First-principles data

Within HSE06@PBE, a 2D sheet of BiSbTe3 in P2/m (2L) is found to have an electron affinity (EA) of 4.2 eV. A (100) film of Pd3In (about 8 Å thick ({110} on the underlying tetragonal axes), with Ta for the outermost In) was studied in PBEsol, where its DOS near E_F (about ±0.2 eV) equals 0.626 states/eV per atom. Within PBE, Sb on the Zr site in ZrSiO4 (zirconium(IV) silicate) in Imm2 (ε_biaxial = -1.5%, strain plane (110) in the ordered-cell basis, Sb doping level 25%) is found to have a total spin moment m_s of the cell of 1 Bohr magnetons and a largest local spin magnetic moment μ_spin of 0.186 Bohr magnetons. TiSn2S3Se3 in P3m1 was studied in PBE+D3(BJ), where its lattice parameter a equals 3.660 Å and its cell parameter along the c axis equals 17.60 Å. Measurements on Fe (Im-3m) find a mean surface energy of 2.1 J/m² (generally measured just below the melting point). A (111) slab of bcc elemental iron (film thickness 7.4 Å) was studied in EAM (force field), where its γ_surf equals 2.0 J m⁻². A 2D sheet of Pd3P2S8 (palladium thiophosphate) in P-3m1 (3L) was studied in vdW-DF, where its electron affinity (EA) equals 4.6 eV. Within PBEsol, a neutral Ga-site vacancy (site 1 of 3) in Ga5BAs6 in Pmm2 (vs. pure elements, 24 atoms/cell) (remark: doubtful) is found to have an E_form of 2.8 eV. Within r2SCAN, the (0001) surface of Cu3Sn in P63/mmc (8.4 Å film) (remark: doubtful: the k-mesh, or the interpolation on it, may be too coarse) is found to have an E_vac − E_F of 4.6 eV. Within r²SCAN+D3(BJ), a 2D sheet of SnF4 (stannic fluoride) in I4/mmm (3L) is found to have an electron affinity (EA) of 7.0 eV. Within HSE06@PBE, a (11-20) slab of ordered In0.5Al0.5Sb in P3m1 (film thickness 11.2 Å) is found to have an ionisation energy of 5.0 eV. A (001) slab of pyrite-type palladium diselenide (film thickness 6.2 Å) was studied in PET-OMat-S (machine-learned potential), where its γ_surf equals 0.2 J m⁻². Within r2SCAN, B11 TiAg in P4/nmm is found to have a DOS near E_F (about ±0.4 eV) of 0.470 states/eV per atom.